{"formula": "ordered In0.5Ga0.5S", "case": "isolated sheet", "xc": "PBE", "calculated smallest direct gap [eV]": 2.063}
{"formula": "Bi2SSe2", "case": "isolated sheet, two layers, parallel, Se over Bi", "xc": "HSE06+D3(BJ)", "calculated smallest direct gap [eV]": 1.107}
{"formula": "InS (indium sulfide)", "case": "isolated sheet, two layers, parallel, S over S", "xc": "HSE06", "calculated smallest direct gap [eV]": 2.507}
{"formula": "ZrS2 (zirconium sulfide)", "case": "isolated sheet, two layers, turned 180°, S over S", "xc": "PBE", "calculated smallest direct gap [eV]": 1.507}
{"formula": "Sb2SSeTe", "case": "sheet", "xc": "LDA", "calculated smallest direct gap [eV]": 1.048}
{"formula": "WSeTe", "case": "isolated sheet, two layers, parallel, Te over Se", "xc": "HSE06@PBE", "calculated smallest direct gap [eV]": 1.560}
{"formula": "Ge2Sb2S5", "case": "sheet", "xc": "PBE0@PBE", "calculated smallest direct gap [eV]": 1.528}
{"formula": "SnSiCS", "case": "isolated sheet, two layers, parallel, Sn over S", "xc": "HSE03", "remark": "doubtful: the gap is so narrow that the bands may be crossed or inverted", "calculated smallest direct gap [eV]": 0.382}
{"formula": "PtSSe", "case": "sheet, two layers, turned 180°, S over Pt", "xc": "PBE", "calculated smallest direct gap [eV]": 1.158}
{"formula": "CdCl2 (cadmium chloride)", "case": "isolated sheet, two layers, turned 180°, Cl over Cd", "xc": "HSE06@PBE", "calculated smallest direct gap [eV]": 5.091}
{"formula": "ordered GaTe0.5Se0.5", "case": "isolated sheet, two layers, turned 180°, Te over a hollow", "xc": "LDA+SOC", "calculated smallest direct gap [eV]": 0.552}
{"formula": "ScSbSeTe2", "case": "isolated sheet, two layers, parallel, Se over Sc", "xc": "PBE+D3(BJ)", "calculated smallest direct gap [eV]": 0.506}
{"formula": "CdInAlS4 (cadmium indium aluminum sulfide)", "case": "isolated sheet, two layers, parallel, S over S", "xc": "r2SCAN+rVV10", "calculated smallest direct gap [eV]": 1.319}
{"formula": "PbSe (lead selenide)", "case": "isolated sheet, two layers, turned 180°, Pb over a hollow", "xc": "HSE06", "calculated smallest direct gap [eV]": 0.969}
{"formula": "SnZnTe2 (tin zinc telluride)", "case": "isolated sheet", "xc": "HSEsol", "calculated smallest direct gap [eV]": 1.733}
{"formula": "GeBiSbS4", "case": "sheet", "xc": "HSE03", "calculated smallest direct gap [eV]": 0.627}